Computed values

Compound, Space group, Functional, Result
Zn3GaAl12, P4/mmm, r2SCAN meta-GGA, mean Bader basin volume (Zn) 17.3 Å³; mean Bader basin volume (Ga) 20.0 Å³; mean Bader basin volume (Al) 15.0 Å³
Ti4V3Co5, No. 38, r2SCAN meta-GGA, mean Bader basin volume (Ti) 10.5 Å³; mean Bader basin volume (V) 12.2 Å³; mean Bader basin volume (Co) 15.2 Å³
Li3CrO4, P212121, r2SCAN+U, mean Bader basin volume (Li) 3.1 Å³; mean Bader basin volume (Cr) 7.5 Å³; mean Bader basin volume (O) 17.1 Å³
monocalcium phosphate, No. 2, r2SCAN meta-GGA, mean Bader basin volume (Ca) 12.1 Å³; mean Bader basin volume (H) 1.4 Å³; mean Bader basin volume (P) 2.8 Å³; mean Bader basin volume (O) 15.9 Å³
La3Ge5, No. 43, r2SCAN meta-GGA, mean Bader basin volume (La) 23.6 Å³; mean Bader basin volume (Ge) 26.0 Å³
C16H10N2OS, P-1, r2SCAN+rVV10, mean Bader basin volume (C) 10.5 Å³; mean Bader basin volume (H) 6.2 Å³; mean Bader basin volume (O) 14.8 Å³; mean Bader basin volume (N) 17.1 Å³; mean Bader basin volume (S) 25.5 Å³
K2Au2SnS4, No. 2, r2SCAN+rVV10, mean Bader basin volume (K) 21.1 Å³; mean Bader basin volume (Au) 29.2 Å³; mean Bader basin volume (Sn) 17.4 Å³; mean Bader basin volume (S) 29.9 Å³
MnPd8Au2, No. 12, r2SCAN meta-GGA, mean Bader basin volume (Mn) 10.8 Å³; mean Bader basin volume (Pd) 15.5 Å³; mean Bader basin volume (Au) 17.2 Å³
ScZr2NbO, No. 123, r2SCAN meta-GGA, mean Bader basin volume (Sc) 11.5 Å³; mean Bader basin volume (Zr) 18.1 Å³; mean Bader basin volume (Nb) 30.2 Å³; mean Bader basin volume (O) 10.5 Å³
Sc6SbSe4, No. 63, r2SCAN meta-GGA, mean Bader basin volume (Sc) 13.2 Å³; mean Bader basin volume (Sb) 39.9 Å³; mean Bader basin volume (Se) 29.1 Å³
Tl2Mn(H2P2O7)2·2H2O, P-1, r2SCAN+U, mean Bader basin volume (Tl) 31.5 Å³; mean Bader basin volume (Mn) 10.0 Å³; mean Bader basin volume (H) 1.5 Å³; mean Bader basin volume (P) 2.9 Å³; mean Bader basin volume (O) 17.2 Å³
VRh6Sb, No. 123, r2SCAN meta-GGA, mean Bader basin volume (V) 9.0 Å³; mean Bader basin volume (Rh) 14.9 Å³; mean Bader basin volume (Sb) 15.6 Å³
LiAc2RhO6, No. 12, r2SCAN meta-GGA, mean Bader basin volume (Li) 2.7 Å³; mean Bader basin volume (Rh) 9.6 Å³; mean Bader basin volume (Ac) 20.0 Å³; mean Bader basin volume (O) 12.1 Å³
EuGe(BO3)2, No. 148, r2SCAN meta-GGA, mean Bader basin volume (Eu) 18.1 Å³; mean Bader basin volume (Ge) 5.9 Å³; mean Bader basin volume (B) 1.6 Å³; mean Bader basin volume (O) 13.5 Å³
La2IrGe3, Pmm2, r2SCAN meta-GGA, mean Bader basin volume (La) 22.3 Å³; mean Bader basin volume (Ir) 26.3 Å³; mean Bader basin volume (Ge) 22.7 Å³
TiNb3C4, No. 65, r2SCAN meta-GGA, mean Bader basin volume (Ti) 8.0 Å³; mean Bader basin volume (Nb) 10.7 Å³; mean Bader basin volume (C) 11.9 Å³